Relaxed structures from a DFT study of Ni on Si's site in SiC (P63mc); 4H polytype, hexagonal (h) Si site

They can include metastable forms, forms that only their symmetry keeps from distorting, and reference structures, such as a clean host or a free molecule. Many lattices were held, and may come from another functional.

A supercell with the defect (36 C, 1 Ni and 35 Si atoms, charge -2, net moment 2 μB), relaxed in r2SCAN:
72
Lattice="9.228 0 0 4.614 7.9917 0 0 0 10.0714" pbc="T T T"
Si 3.069 0.002 0.009
Si 6.158 0.002 0.009
Si 1.537 2.662 0.028
Si 4.614 2.671 0.01
Si 7.69 2.662 0.028
Si 3.083 5.322 0.01
Si 6.144 5.322 0.01
Si 9.228 5.319 0.009
Si 4.614 7.991 0.028
C 1.609 2.703 1.844
C 7.619 2.703 1.844
C 4.614 7.908 1.844
C 4.614 2.656 1.895
C 6.157 5.33 1.895
C 9.228 5.326 1.891
C 12.298 5.329 1.895
C 7.689 7.99 1.891
C 10.766 7.99 1.891
Si 3.051 1.791 2.506
Si 6.177 1.791 2.506
Si 4.614 4.438 2.509
Si 7.688 4.408 2.506
Si 10.768 4.408 2.506
Si 6.125 7.115 2.506
Si 9.228 7.102 2.514
Si 12.33 7.116 2.506
Ni 9.228 1.774 2.571
C 3.072 1.776 4.412
C 6.155 1.777 4.412
C 4.614 4.438 4.41
C 7.69 4.434 4.412
C 10.766 4.434 4.412
C 6.148 7.104 4.412
C 9.228 7.102 4.413
C 12.307 7.105 4.412
C 9.228 1.775 4.575
Si 3.069 0.003 5.027
Si 6.159 0.003 5.027
Si 9.228 0.024 5.047
Si 7.712 2.65 5.047
Si 10.744 2.65 5.047
Si 4.614 2.658 5.025
Si 6.156 5.329 5.025
Si 9.228 5.318 5.027
Si 12.3 5.329 5.025
C 1.554 2.672 6.946
C 4.614 2.662 6.915
C 7.674 2.672 6.946
C 3.076 5.326 6.915
C 6.152 5.326 6.915
C 9.228 5.326 6.922
C 4.614 7.972 6.946
C 7.689 7.99 6.922
C 10.766 7.991 6.922
Si 1.534 0.889 7.564
Si 4.614 0.889 7.555
Si 7.694 0.889 7.564
Si 9.228 3.546 7.564
Si 3.082 3.554 7.562
Si 6.146 3.554 7.562
Si 4.614 6.208 7.562
Si 7.688 6.213 7.555
Si 10.768 6.213 7.555
C 1.539 0.886 9.449
C 4.614 0.888 9.449
C 7.688 0.886 9.449
C 3.084 3.556 9.436
C 6.143 3.555 9.436
C 9.228 3.552 9.449
C 4.614 6.204 9.436
C 7.689 6.214 9.449
C 10.767 6.214 9.449

A supercell with the defect (128 C, 1 Ni and 127 Si atoms, charge -2, net moment 2 μB), relaxed in r2SCAN:
256
Lattice="12.304 0 0 6.152 10.6556 0 0 0 20.1428" pbc="T T T"
Si 3.066 0.005 0.008
Si 6.151 0.002 0.005
Si 9.236 0.004 0.008
Si 12.303 0.003 0.027
Si 4.608 2.668 0.004
Si 7.695 2.667 0.004
Si 10.769 2.661 0.027
Si 13.838 2.661 0.026
Si 3.076 5.32 0.004
Si 6.152 5.327 0.001
Si 9.226 5.32 0.005
Si 12.303 5.316 0.008
Si 4.62 7.994 0.004
Si 7.682 7.994 0.005
Si 10.762 7.989 0.005
Si 13.843 7.989 0.005
C 1.613 2.708 1.84
C 10.691 2.709 1.841
C 6.153 10.568 1.841
C 3.074 0.001 1.889
C 9.229 0 1.89
C 4.624 2.662 1.889
C 7.681 2.661 1.889
C 6.152 5.328 1.887
C 9.226 5.337 1.889
C 12.304 5.326 1.889
C 15.383 5.338 1.889
C 7.697 7.985 1.889
C 10.766 7.992 1.89
C 13.841 7.992 1.89
C 16.911 7.985 1.889
C 12.304 10.654 1.89
Si 3.052 1.792 2.507
Si 6.153 1.78 2.514
Si 9.255 1.792 2.507
Si 4.612 4.439 2.512
Si 7.695 4.439 2.511
Si 10.765 4.41 2.506
Si 13.844 4.411 2.507
Si 6.153 7.11 2.511
Si 9.224 7.102 2.513
Si 12.304 7.095 2.515
Si 15.384 7.103 2.514
Si 7.664 9.782 2.506
Si 10.759 9.772 2.515
Si 13.85 9.772 2.515
Si 16.945 9.783 2.507
Ni 12.305 1.777 2.568
C 3.075 1.78 4.413
C 6.154 1.778 4.414
C 9.233 1.78 4.413
C 4.616 4.442 4.412
C 7.692 4.441 4.411
C 10.767 4.438 4.413
C 13.845 4.438 4.413
C 6.154 7.106 4.411
C 9.229 7.105 4.413
C 12.306 7.104 4.413
C 15.383 7.105 4.413
C 7.688 9.771 4.413
C 10.766 9.77 4.413
C 13.845 9.77 4.413
C 16.923 9.771 4.413
C 12.306 1.778 4.574
Si 3.067 0.007 5.024
Si 6.153 0.001 5.028
Si 9.239 0.006 5.024
Si 12.305 0.027 5.042
Si 4.607 2.662 5.027
Si 7.699 2.662 5.027
Si 10.789 2.652 5.041
Si 13.821 2.652 5.041
Si 6.153 5.329 5.028
Si 9.236 5.323 5.027
Si 12.305 5.317 5.024
Si 15.375 5.323 5.027
Si 7.69 8.001 5.027
Si 10.766 7.992 5.028
Si 13.843 7.992 5.028
Si 16.92 8.001 5.027
C 3.075 0.001 6.924
C 6.152 0 6.923
C 9.229 0.001 6.924
C 4.615 2.666 6.925
C 7.689 2.666 6.925
C 3.078 5.328 6.925
C 6.152 5.328 6.924
C 9.226 5.328 6.925
C 12.304 5.327 6.924
C 4.615 7.99 6.925
C 7.689 7.99 6.925
C 10.766 7.991 6.923
C 13.842 7.991 6.923
C 1.554 2.673 6.95
C 10.75 2.673 6.951
C 6.152 10.637 6.951
Si 4.611 0.888 7.548
Si 7.692 0.888 7.548
Si 6.151 3.55 7.548
Si 4.612 6.216 7.548
Si 7.69 6.216 7.548
Si 10.766 6.212 7.548
Si 13.841 6.212 7.548
Si 9.225 8.881 7.548
Si 12.303 8.879 7.547
Si 15.381 8.88 7.548
Si 1.533 0.89 7.552
Si 10.769 0.889 7.553
Si 12.303 3.546 7.552
Si 3.077 3.552 7.56
Si 9.225 3.552 7.56
Si 6.151 8.877 7.56
C 4.612 0.887 9.448
C 7.688 0.887 9.448
C 6.15 3.55 9.448
C 4.612 6.214 9.448
C 7.688 6.214 9.448
C 10.763 6.214 9.448
C 13.84 6.214 9.448
C 9.225 8.878 9.448
C 12.302 8.878 9.446
C 15.378 8.877 9.448
C 1.537 0.886 9.454
C 10.763 0.886 9.455
C 3.079 3.553 9.458
C 9.22 3.553 9.458
C 12.302 3.551 9.454
C 6.15 8.871 9.458
Si 3.074 -0.001 10.069
Si 6.151 0 10.067
Si 9.227 -0.001 10.069
Si 1.538 2.664 10.07
Si 4.614 2.664 10.071
Si 7.688 2.664 10.071
Si 10.764 2.664 10.07
Si 3.076 5.327 10.071
Si 6.151 5.327 10.068
Si 9.226 5.327 10.071
Si 12.303 5.326 10.069
Si 4.613 7.989 10.071
Si 7.689 7.989 10.071
Si 10.764 7.99 10.067
Si 13.841 7.99 10.067
Si 6.151 10.653 10.07
C 0 -0.001 11.96
C 3.077 -0.001 11.959
C 6.152 -0.001 11.957
C 9.227 -0.001 11.959
C 1.538 2.664 11.96
C 4.615 2.663 11.96
C 7.689 2.663 11.96
C 10.765 2.664 11.96
C 3.076 5.329 11.96
C 6.152 5.328 11.958
C 9.228 5.329 11.96
C 12.304 5.329 11.959
C 4.613 7.991 11.96
C 7.691 7.991 11.96
C 10.766 7.992 11.957
C 13.841 7.992 11.957
Si 3.077 1.776 12.591
Si 6.153 1.775 12.591
Si 9.229 1.776 12.591
Si 12.305 1.777 12.591
Si 4.615 4.44 12.59
Si 7.691 4.44 12.59
Si 10.767 4.44 12.591
Si 13.842 4.44 12.591
Si 6.153 7.104 12.59
Si 9.23 7.105 12.591
Si 12.305 7.105 12.59
Si 15.38 7.105 12.591
Si 7.691 9.768 12.591
Si 10.767 9.768 12.59
Si 13.842 9.768 12.59
Si 16.919 9.768 12.591
C 3.078 1.777 14.482
C 6.154 1.776 14.48
C 9.23 1.777 14.482
C 12.306 1.778 14.481
C 4.616 4.442 14.481
C 7.692 4.442 14.481
C 10.768 4.442 14.482
C 13.844 4.442 14.482
C 6.154 7.106 14.481
C 9.231 7.106 14.48
C 12.306 7.106 14.482
C 15.381 7.106 14.48
C 7.692 9.77 14.482
C 10.768 9.769 14.482
C 13.844 9.769 14.482
C 16.92 9.77 14.482
Si 0.001 0.002 15.112
Si 3.077 0.001 15.111
Si 6.153 0.001 15.111
Si 9.229 0.001 15.111
Si 1.539 2.664 15.111
Si 4.616 2.664 15.109
Si 7.69 2.664 15.109
Si 10.768 2.664 15.112
Si 3.076 5.33 15.109
Si 6.153 5.329 15.11
Si 9.23 5.33 15.109
Si 12.305 5.329 15.111
Si 4.614 7.993 15.109
Si 7.693 7.993 15.109
Si 10.767 7.993 15.111
Si 13.843 7.993 15.111
C 0 -0.001 16.99
C 3.077 0 16.992
C 6.152 0 16.994
C 9.228 0 16.992
C 1.539 2.665 16.99
C 4.616 2.663 16.987
C 7.688 2.663 16.987
C 10.766 2.665 16.99
C 6.152 5.328 16.991
C 9.229 5.33 16.988
C 12.304 5.328 16.992
C 15.38 5.331 16.987
C 7.693 7.991 16.988
C 10.766 7.992 16.994
C 13.842 7.992 16.994
C 16.916 7.991 16.987
Si 1.536 0.888 17.636
Si 4.612 0.888 17.631
Si 7.691 0.888 17.631
Si 10.767 0.888 17.636
Si 12.303 3.55 17.636
Si 3.078 3.553 17.626
Si 6.152 3.551 17.629
Si 9.225 3.553 17.627
Si 4.613 6.216 17.629
Si 7.69 6.216 17.63
Si 10.766 6.213 17.631
Si 13.841 6.213 17.631
Si 6.151 8.876 17.627
Si 9.226 8.88 17.631
Si 12.303 8.879 17.632
Si 15.381 8.88 17.631
C 1.537 0.886 19.512
C 4.612 0.887 19.519
C 7.688 0.886 19.519
C 10.764 0.886 19.513
C 6.15 3.55 19.516
C 3.081 3.554 19.497
C 9.22 3.553 19.497
C 12.302 3.551 19.512
C 4.612 6.215 19.516
C 7.689 6.215 19.516
C 10.764 6.213 19.519
C 13.84 6.213 19.519
C 6.15 8.871 19.497
C 9.226 8.879 19.519
C 12.302 8.878 19.52
C 15.378 8.878 19.519

A supercell with the defect (36 C, 1 Ni and 35 Si atoms, charge -2, net moment 2 μB), relaxed in HSE06 with r2SCAN's correction to the forces for the k-mesh:
72
Lattice="9.2062 0 0 4.6031 7.9728 0 0 0 10.0483" pbc="T T T"
Si 3.059 0.002 0.007
Si 6.14 0.001 0.007
Si 1.533 2.656 0.026
Si 4.6 2.664 0.009
Si 7.665 2.656 0.024
Si 3.073 5.309 0.009
Si 6.127 5.309 0.008
Si 9.203 5.305 0.007
Si 4.599 7.967 0.024
C 1.609 2.699 1.838
C 7.593 2.702 1.835
C 4.603 7.881 1.834
C 3.068 0 1.886
C 6.138 0 1.886
C 4.602 2.649 1.89
C 6.143 5.318 1.889
C 9.206 5.314 1.886
C 12.268 5.317 1.89
Si 3.048 1.792 2.497
Si 6.162 1.793 2.496
Si 4.605 4.431 2.501
Si 7.671 4.402 2.498
Si 10.748 4.401 2.498
Si 6.113 7.1 2.497
Si 9.209 7.088 2.507
Si 12.305 7.099 2.496
Ni 9.207 1.771 2.559
C 3.071 1.78 4.4
C 6.148 1.78 4.4
C 4.61 4.435 4.397
C 7.678 4.431 4.4
C 10.747 4.431 4.4
C 6.14 7.095 4.4
C 9.213 7.093 4.401
C 12.286 7.095 4.399
C 9.214 1.78 4.579
Si 3.065 0.008 5.012
Si 6.148 0.008 5.012
Si 9.21 0.027 5.036
Si 4.606 2.657 5.011
Si 7.695 2.65 5.037
Si 10.725 2.651 5.037
Si 6.145 5.321 5.011
Si 9.21 5.311 5.013
Si 12.274 5.321 5.011
C 3.069 0 6.904
C 6.139 0 6.904
C 1.553 2.668 6.931
C 4.604 2.658 6.898
C 7.656 2.668 6.93
C 3.07 5.315 6.897
C 6.139 5.316 6.897
C 9.207 5.315 6.904
C 4.604 7.953 6.93
Si 1.529 0.886 7.545
Si 4.601 0.886 7.535
Si 7.674 0.886 7.545
Si 3.074 3.545 7.544
Si 6.129 3.545 7.543
Si 9.205 3.537 7.546
Si 4.601 6.191 7.542
Si 7.668 6.198 7.535
Si 10.741 6.198 7.535
C 1.529 0.879 9.425
C 4.597 0.882 9.425
C 7.664 0.88 9.424
C 3.071 3.543 9.413
C 6.122 3.544 9.411
C 9.2 3.539 9.426
C 4.597 6.184 9.411
C 7.665 6.195 9.425
C 10.735 6.195 9.425

A supercell with the defect (36 C, 1 Ni and 35 Si atoms, charge -2, net moment 2 μB), relaxed in PBEsol with r2SCAN's correction to the forces for the k-mesh:
72
Lattice="9.2371 0 0 4.6185 7.9995 0 0 0 10.0796" pbc="T T T"
Si 3.069 0.001 0.007
Si 6.161 0.001 0.007
Si 9.233 0.004 0.023
Si 4.615 2.672 0.01
Si 7.699 2.661 0.023
Si 10.768 2.661 0.023
Si 3.082 5.327 0.01
Si 6.148 5.327 0.01
Si 9.233 5.323 0.007
C 1.597 2.699 1.849
C 7.64 2.699 1.849
C 4.618 7.933 1.849
C 4.618 2.659 1.897
C 6.164 5.336 1.897
C 9.237 5.333 1.892
C 12.31 5.336 1.897
C 7.698 7.999 1.892
C 10.776 7.999 1.892
Si 3.054 1.792 2.512
Si 6.188 1.792 2.512
Si 4.621 4.446 2.512
Si 7.703 4.416 2.512
Si 10.776 4.416 2.512
Si 6.136 7.13 2.512
Si 9.24 7.112 2.516
Si 12.343 7.13 2.512
Ni 9.24 1.779 2.558
C 3.082 1.786 4.415
C 6.168 1.786 4.415
C 7.704 4.447 4.415
C 10.783 4.447 4.415
C 4.625 4.45 4.413
C 6.161 7.119 4.415
C 9.243 7.117 4.416
C 12.326 7.119 4.415
C 9.243 1.784 4.546
Si 3.075 0.008 5.031
Si 6.168 0.008 5.031
Si 9.24 0.03 5.042
Si 4.622 2.665 5.028
Si 7.724 2.657 5.042
Si 10.757 2.657 5.042
Si 6.165 5.339 5.028
Si 9.24 5.329 5.031
Si 12.315 5.339 5.028
C 3.08 0 6.927
C 6.159 0 6.927
C 1.555 2.675 6.945
C 4.619 2.666 6.92
C 7.683 2.675 6.945
C 3.079 5.333 6.92
C 6.159 5.333 6.92
C 9.238 5.333 6.927
C 4.619 7.982 6.945
Si 1.533 0.889 7.564
Si 4.617 0.889 7.56
Si 7.7 0.889 7.564
Si 9.235 3.548 7.564
Si 3.083 3.556 7.567
Si 6.15 3.556 7.567
Si 4.617 6.213 7.567
Si 7.693 6.218 7.56
Si 10.777 6.218 7.56
C 3.08 3.554 9.445
C 6.144 3.554 9.445
C 4.612 6.208 9.445
C 1.535 0.882 9.451
C 4.612 0.885 9.456
C 7.689 0.882 9.451
C 9.23 3.552 9.451
C 7.69 6.216 9.456
C 10.771 6.216 9.456
